The band of the rock of CH3 bonded to Si (mixed with the antisymmetric Si-C stretch of CH3 bonded to Si; the 3rd highest in wavenumber of 3 such; 2 modes per cell) at the reacting site after the step N-H* + SiMe3(NMe2) → N-SiMe3* + HNMe2 on AlN(10-10) fully covered with Al–NH2 and N–H groups (one adsorbate per top-layer Al or N) (lateral cell size 0.9 nm²) was studied in r2SCAN+rVV10 (remark: the product may have lower forms), where its contribution of the assigned motion to the band equals 61 %.
A Hf-on-Al antisite in Al3Hf (I4/mmm) (DO22 phase, 4-fold site with -4m2 symmetry) was studied in r²SCAN, where its defect relaxation volume (108-site supercell) equals 9.5 Å3 and its QTAIM charge of the Hf antisite atom equals 0.69 e.
S substituting for N in β-silicon nitride (N site, CN = 3 (Si), d_avg = 1.73 Å, M = 0 μB (q = +1), 1 μB (q = 0)) was studied in HISS (remark: one charge is never the lowest (negative U); from an extrapolated curve; such values missed their lab check), where its ΔE_rel at q = 0, initial geometry q = +1 equals 2.11 eV.
Within r²SCAN, interstitial H in a stack of monoclinic ZrO2(010) between TiN(001) electrodes with 5.5 more O per nm² (10.9 Å from the electrode's outer plane at interface 1, in the monoclinic ZrO2, 9.2×10¹³ per cm²) (remark: one site in one model) is found to have an equilibrium defect charge state at the electrode's Fermi level of 1 e, a number of electrons the electrode gains from the defect, from Bader analysis of 0.36, a Bader charge on H of 0.59 e and a shortest interatomic distance from the H atom to a bonded neighbor, O of 0.980 Å.
Pd single atom on suspended monolayer h-BN containing a four-atom vacancy cluster (N + 3 nearest neighbours) was studied in RPBE on r2SCAN+rVV10 geometries (remark: not checked against measurements; the top is a crossing of two electronic states; assumes that the spin changes freely; leaving the opening costs more), where its cross-layer diffusion barrier starting at the landing site equals 0.06 eV.
Within rev-vdW-DF2, surface-bound N(CH3)2 on the Ni-terminated (100) plane of delta-phase Ni2Si (unit-cell axes b < a < c) (simulation cell of 1.05 nm² in the surface plane) (remark: not checked against measurements) is found to have a mean energy of formation per adspecies at a surface density of 1.0 nm⁻², relative to CH4(g), NH3(g) and H2(g) of 0.96 eV, a mean energy of formation per adspecies at a surface density of 1.9 nm⁻², relative to CH4(g), NH3(g) and H2(g) of 0.99 eV, a mean energy of formation per adspecies at a surface density of 2.9 nm⁻², relative to CH4(g), NH3(g) and H2(g) of 1.11 eV, a mean energy of formation per adspecies at a surface density of 3.8 nm⁻², relative to CH4(g), NH3(g) and H2(g) of 1.20 eV, a mean energy of formation per adspecies at a surface density of 4.8 nm⁻², relative to CH4(g), NH3(g) and H2(g) of 1.40 eV and a mean energy of formation per adspecies at a surface density of 5.7 nm⁻², relative to CH4(g), NH3(g) and H2(g) of 1.65 eV.
gaseous AlCl2(SMe) (name: dichloro(methanethiolato)aluminium) was studied in ωB97M-V without VV10//ωB97X-D3(BJ), where its net dipole moment equals 1.95 D.
Within ωB97M-V//ωB97X-D3(BJ), gaseous BEt (name: ethylboron) is found to have a cation relaxation energy (E_rearranged − E_neutral geometry) of -0.09 eV.